Computed values

compound	space group	system	theory	remark	result
rhombohedral CuPt4Se8	R-3m	neutral Pt interstitial, 26-atom cell, chemical potentials of the pure elements	BEEF-vdW	doubtful: it includes the strain energy of another functional's geometry	defect formation energy 1.04 eV
tetragonal Ag4CuMg5	P4/mmm	neutral vacant Mg site (site 3 of 3), supercell size: 40 atoms	BEEF-vdW	-	electronic density of states near the Fermi level (within about 0.4 eV) 0.299 states/eV per atom
monoclinic O4PbSe (001)	-	10.5 Å thick	mBEEF	-	valence band maximum below the vacuum level 8.09 eV
tetragonal HgMg2S4Zn	I-42m	-	HSE06	-	volume per atom 22.7 Å³/atom
tetragonal Li2Pd9W	P4/mmm	-	HSE06	-	calculated energy band gap 0.00 eV
hexagonal Br2HK (11-20)	P63/mmc	5.1 Å thick	MACE-MPA-0+D3(BJ) (machine-learned potential)	doubtful	surface formation energy 0.18 J/m2
monoclinic Br2NbSe2	C2/m	-	HSE06+D3	-	average spacing between neighboring layers 6.774 Å
tetragonal Ba3O6Zr2	I4/mmm	neutral O interstitial, supercell size: 33 atoms	PBEsol	doubtful: the average over energy may be far from the value at the Fermi level itself, and can even change the other way	electronic density of states near the Fermi level (within about 0.4 eV) 0.174 states/eV per atom
PuOI	P4/nmm	-	OFR2	-	maximum local spin moment 4.968 μB
orthorhombic Ca3P4Pd4Sr	Pmm2	-	PBEsol	-	calculated energy band gap 0.00 eV
orthorhombic B2CoNb	Pnma	Co-site Zn, sublattice concentration 1/8	r2SCAN+rVV10	-	energy of substitution 1.25 eV
cubic Ga4Pt13Y6	Im-3m	Pt-site Au (next to 6 Y), sublattice concentration 1/26	rMS-RPBEl	doubtful: it includes the strain energy of another functional's geometry	energy of substitution 0.83 eV
monoclinic Te6TiZr2	C2/m	nanosheet, 2L	r2SCAN+rVV10	-	calculated energy band gap 0.00 eV
Al5P2As2Sb	Cm	Ge substituting for Al (next to 1 As and 3 P), 1 in 15	HSEsol	doubtful: the moment doesn't fit the electron count, so bands are partly filled on this k-mesh	calculated energy gap between occupied and unoccupied states 0.000 eV; cell spin magnetic moment 0.501 μB; maximum local spin moment 0.064 μB
Sr2Pt3GaSi4	C222	Ge substituting for Si (site 1 of 3), 1 in 12	LDA	doubtful: it includes the strain energy of another functional's geometry	energy of substitution 0.37 eV
orthorhombic FeLaSi2 (100)	Cmcm	4.1 Å thick	MACE-MPA-0 (machine-learned potential)	-	surface formation energy 1.42 J/m2
orthorhombic MoPd5	Cmmm	-	MEAM (force field)	-	lowest Γ-point phonon frequency excluding acoustic modes (imaginary reported as negative) 112.0 1/cm
tetragonal Al4Ir2NiRh	P4mm	neutral vacant Al site (next to 6 Al, 4 Ir and 4 Ni), supercell size: 32 atoms	LDA	-	electronic density of states near the Fermi level (within about 0.4 eV) 0.284 states/eV per atom
monoclinic Bi2Ni3Te2 (110)	C2/m	11.3 Å thick	LDA	-	work function 4.63 eV
cubic Ir7Nb	Fm-3m	neutral C interstitial, supercell of 32 atoms, under iridium-rich conditions	HSE06	doubtful: it includes the strain energy of another functional's geometry	defect formation energy 1.82 eV
Mg2ZrPt3	P4/mmm	neutral Pt vacancy (next to 8 Mg and 4 Pt), 24-atom cell, from the pure elements	HSE06	doubtful: it includes the strain energy of another functional's geometry	defect formation energy 1.90 eV
monoclinic AlAs4Ga5N2	Cm	-	r2SCAN	-	calculated energy band gap 0.00 eV
orthorhombic Mg4NiZn	Fmmm	Mg-site Ag (site 2 of 2), sublattice concentration 1/16	PBEsol	-	electronic density of states near the Fermi level (within about 0.4 eV) 0.416 states/eV per atom
triclinic Cl3N3Ti	P-1	Cl-site I (site 2 of 3), sublattice concentration 1/12	r2SCAN+D3(BJ)	-	a-axis lattice constant 5.826 Å; d_avg (doped site to nearest atom) 2.579 Å; ΔV/V (per-atom volumes) 4.659 %